Calculated properties

## FeIr9Ti2 (P4/mmm, tetragonal)
r²SCAN results
heat of formation: -0.55 eV per atom

## Cl4Li6O (R-3c, rhombohedral)
r²SCAN results
Vzz at the Li nucleus: -0.31 ×10²¹ V/m²
asymmetry parameter η of the Li EFG tensor: 0.22
magnitude of CQ(Li): 0.303 MHz
Li NQR frequency ν_NQR (highest line): 0.153 MHz
Vzz at the O nucleus: -1.90 ×10²¹ V/m²
asymmetry parameter η of the O EFG tensor: 0.00

## AcCsSe2 (R-3m, rhombohedral)
r2SCAN+rVV10 results
average Bader charge of Cs: 0.78 e
average Bader charge of Ac: 2.01 e
average Bader charge of Se: -1.39 e

## GaSn5 (Cmmm, orthorhombic)
r²SCAN results
CIE 1976 lightness: 94
a*: -1
CIELAB b*: -1
C* (CIELAB color): 2

## NaO6RuSr3 (R-3c, rhombohedral)
r²SCAN results
average spin moment ms per Ru site including the moments it induces: 3 μ_B

## CaF8LuNa2 (I-4m2, tetragonal)
r²SCAN results
cell volume per atom: 12.9 Å^3/atom

## Nb4Ru7Ge6 (Im-3m)
r²SCAN results
average Bader charge of Nb: 1.38 e
average Bader charge of Ru: -0.59 e
average Bader charge of Ge: -0.23 e

## Al3C3Hf2W4 (C2/c, monoclinic)
r²SCAN results
N(EF) including spin-orbit coupling: 0.39 per eV per atom
E_coh with spin-orbit coupling: 6.70 eV per atom

## Ba2Eu2Cu2Ti2O11 (P4/mmm), 151Eu Mössbauer spectrum
r²SCAN results
site-averaged isomer shift δIS (rel. to EuF3): -1.6 mm/s

## Rb3Na3CrBr8 (C2/m)
r2SCAN+U+rVV10 results
Vzz at the Cr nucleus: -7.12 ×10²¹ V/m²
asymmetry parameter η of the Cr EFG tensor: 0.05
magnitude of CQ(Cr): 25.8 MHz
Cr NQR frequency ν_NQR (highest line): 12.9 MHz

## ScAu4Al3 (R-3m)
r²SCAN results
ε′(633 nm): -8.0
dielectric loss factor ε″ at 633 nm wavelength: 20

## Ag2BiGa2 (P4/mbm, tetragonal)
r²SCAN results
average Bader charge of Ag: -0.22 e
average Bader charge of Ga: 0.18 e
average Bader charge of Bi: 0.07 e